Calculated properties

HSE06 predicts that substitutional Li on the Al site complexed with a vacant N site (Li_{Al}–Va_{N}) in wurtzite AlN [P6_3mc] (charge 0, spin 1/2, about Cs symmetry, nucleus: Al with 3 N at 1.82 to 1.84 Å, 3.45 Å from the atom with the most spin) (remark: the isotropic part lacks core polarization) has a principal ²⁷Al hyperfine coupling of smallest magnitude of 0.82 MHz, a principal ²⁷Al hyperfine coupling of second-largest magnitude of 0.92 MHz and a largest-magnitude principal value of the ²⁷Al hyperfine tensor of 24.4 MHz.
PBEsol ΔSCF on r2SCAN+rVV10 geometries predicts that a surface Ir atom (bonded to 9 Ir, and to C and Co of the adsorbate; 0.1 Å above the adsorbate-free surface's top heavy atom; one of 3 alike) beside intact adsorbed dicobalt hexacarbonyl tert-butylacetylene on clean Ir(111) (0.63 nm⁻² coverage) (remark: its lab check passed, but had no case like this; partly dissociated, with a bond stretched by over 18%; at best metastable, as a reacted form is lower) has an Ir 4f7/2 core-level binding energy relative to EF (calibrated against one experimental peak) of 60.69 eV and an Ir 4f7/2 chemical shift referenced to the substrate's own Ir 4f7/2 line of -0.12 eV.
r2SCAN predicts that Y on Al's site next to interstitial O in alpha-Al2O3 [R-3c] (charge +1, C1 symmetry, atom: the defect's O, with 1 O, 1 Al and 1 Y as neighbours) has a largest principal self-force constant with all other atoms frozen of 40.5 eV/Å², an on-site force constant along the intermediate principal axis (all other atoms fixed) of 19.9 eV/Å² and a self-force constant along the softest principal axis with the rest of the lattice frozen of 7.86 eV/Å².
r2SCAN+rVV10//rev-vdW-DF2 gives Rh(acac)3 adsorbed on Rh(211) precovered with 5.6 CO per nm² (1.78 nm² cell, acac: acetylacetonate) (remark: the same calculation in rev-vdW-DF2 missed its lab check on clean surfaces; the slab's lower magnetic state isn't used) an adsorption energy, with more negative values meaning stronger binding of -3.27 eV and a shift in adsorption energy vs. the clean surface (positive if weaker) of 0.21 eV.
r2SCAN+rVV10 predicts that a self-supporting (010)-cut sheet of orthorhombic HfO2 (polar space group Pmn2_1, No. 31) made up of 6 layers of cations (Miller indices referred to a 3.4 × 5.1 × 3.8 Å cell, 1 H2O adsorbed per 26 Å² surface cell on each side) (remark: not checked against measurements) has a mean cation Bader charge QB in cation layer 1 from the surface, averaged over the upper and lower faces of 2.65 e, a mean cation Bader charge QB in cation layer 2 from the surface, averaged over the upper and lower faces of 2.66 e and a mean cation Bader charge QB in cation layer 3 from the surface, averaged over the upper and lower faces of 2.66 e.
r2SCAN gives substitutional B on the C site complexed with a vacant Si site (B_{C}–Va_{Si}) in 4H-SiC [P6_3mc] (at the h site of C and the k site of Si, spin moment 1 μB in charge state -2 and 0 μB in charge state -3) (remark: the same atoms are lower as another defect) a generalised configuration coordinate offset ΔQ between the -2 and -3 charge states of 0.63 amu^½ Å and a largest atomic displacement between the -2 and -3 charge states of 0.06 Å.
optB88-vdW//rev-vdW-DF2 predicts that the surface reaction PH3* → PH2* + H* over η2-CuAl(001) (Al/Cu termination, b < c < a setting) (remark: the same calculation in rev-vdW-DF2 missed its lab check) has a forward activation barrier from the adsorbed reactant of 0.49 eV and a transition-state energy referenced to the vapour-phase reactant of -0.22 eV.
CCSD(T)//ωB97X-D3(BJ) predicts that the gas-phase ion-pair formation e⁻ + Y(OH)(OEt)2 → Y(OEt)2⁺ + OH⁻ + e⁻ (remark: not checked against measurements) has a 0 K thermochemical threshold energy of 8.95 eV.
r2SCAN gives an O atom (bonded to 3 In and 1 Ga; 3.47 Å from the defect) at an O vacancy (charge +2; the missing O was bonded to 2 In and 1 Ga; nearest metals Ga at 2.0 Å, In at 2.3 Å, In at 2.6 Å, Ga at 2.9 Å and Ga at 3.7 Å) in amorphous InGaO_x (In/Ga = 2/1) (remark: such values missed their lab check; a learned potential made the glass) a NQCC C_Q for ¹⁷O of -2.36 MHz and a ηQ of 0.43.
r2SCAN predicts that an In atom (bonded to 5 O; 3.31 Å from the defect) at an O vacancy (charge +2; the missing O was bonded to 2 In and 2 Zn; nearest metals Zn at 2.1 Å, In at 2.2 Å, In at 2.3 Å, Zn at 2.4 Å and Zn at 3.2 Å) in amorphous 5:1:6 indium-gallium-zinc oxide (remark: such values missed their lab check, which had only other elements; a learned potential made the glass) has a QCC C_Q for In-115 of -100 MHz and a ηQ of 0.59.
r2SCAN+rVV10 gives the band of the Sn-O stretch of OH bonded to Sn (one mode per cell) at the reacting site after the step O-SnMe3* + H2O → O-SnMe2(OH)* + CH4 (earlier: SnMe4 binds at O-H and loses Me as CH4) on amorphous InGaZnO4 with 6.9 OH/nm² (A_cell = 1.2 nm²) (remark: not checked against measurements; one small patch, and a learned potential made the glass; the product may have lower forms) an IR intensity per cell from the dynamic dipole normal to the surface of 0.0 km/mol.
r2SCAN gives O vacancy with added H near the amorphous SiO2/amorphous InGaZnO4 interface (depth in a-SiO2 = 5.6 Å, relative to interface 2) (remark: one site in one model; not checked against measurements) a binding energy relative to interstitial H 4.1 Å into amorphous SiO2, bound positive, Fermi level at the amorphous InGaZnO4 conduction band edge of 0.08 eV.